DFT results

The band of the O-H stretch of weakly hydrogen-bonded OH bonded to Si (the higher in wavenumber of 2 such; one mode per cell) at the reacting site after the step O-SiMe3* + MoO2Cl2 → O-MoO2Cl* + SiMe3Cl (earlier: SiMe3(NMe2) binds at O-H and loses NMe2 as HNMe2) on α-cristobalite SiO₂(101) surface with 4.9 single silanol groups per nm² (computational cell 1.6 nm² in area) was studied in DFT-PBEsol (remark: not checked against measurements; the product may have lower forms; rough, from few k-points), where its infrared intensity per cell, sum of the two in-plane polarizations equals 500 km/mol.

Within DFT-HSE06, a vacant O site (Va_O) in rutile TiO₂ (net spin moment: 0 μB for charge +2, 1 μB for charge +1) (remark: depends on the cell's size; from an extrapolated curve; such barriers missed their lab check, and real ones can be far lower) is found to have a classical activation energy for electron capture at charge +2, from the CC diagram of 0.07 eV and a Marcus barrier for electron capture in charge state +2 of 0.07 eV.

Within r²SCAN+rVV10, rs-AlN with 4.17 cation% Be and 4.17 cation% Si (relaxed lattice parameters and positions (zero stress), one Al₄₄Be₂Si₂N₄₈ SQS, no configurational averaging) is found to have a mean Bader charge on Al atoms of 2.55 e, a mean Bader charge on Si atoms of 3.16 e, a mean Bader charge on Be atoms of 1.75 e and a mean Bader charge on N atoms of -2.54 e.

Within optB88-vdW//rev-vdW-DF2, CF₃* dissociation to CF₂* + F* at the (100) surface of iridium (remark: the same calculation in rev-vdW-DF2 missed its lab check) is found to have a reaction barrier measured from the adsorbed reactant of 0.27 eV.

An O atom (bonded to 4 In; 2.83 Å from the defect) at interstitial H (charge -1; as H on metal; nearest metals In at 1.9 Å, In at 2.0 Å, Ga at 2.7 Å, In at 3.2 Å and In at 3.2 Å) in indium gallium oxide (amorphous, 3 In per 1 Ga) was studied in HSE06 on r²SCAN geometries (remark: such values missed their lab check; a learned potential made the glass; usually not the lowest form at this charge; includes a lasting rearrangement of the glass), where its NQCC C_Q for ¹⁷O equals -0.99 MHz.

the gas-phase dissociation SbMe2(NEtMe) → SbMe2 + NEtMe was studied in B2GP-PLYP-D3(BJ)//ωB97X-D3(BJ) (remark: not checked against measurements), where its 0 K bond dissociation energy equals 2.23 eV.

Within RPBE//rev-vdW-DF2, SiHCl₃ at Ni-terminated Ni₂Si(100) (δ phase, b < a < c axis convention) precovered by 5.7 CO per nm² (slab area 1.05 × 10⁻¹⁴ cm² per cell) (remark: the same calculation in rev-vdW-DF2 missed its lab check on clean surfaces; the layer rearranges into a higher form than its reference, and a lower one may exist; it may split as it lands; an adsorbed state may be short-lived) is found to have a ΔΔE_ads vs. clean surface (positive = weaker binding) of 1.44 eV.

interstitial hydrogen in amorphous indium gallium magnesium oxide (In:Ga:Mg = 1:1:1) was studied in DD-PBE0 (remark: a learned potential made the glass; the activation energy is too high, to judge by measurements on In-Ga-Zn oxides), where its σ(Em) for long-range migration from the deepest site, over samples, q = +1 equals 0.30 eV.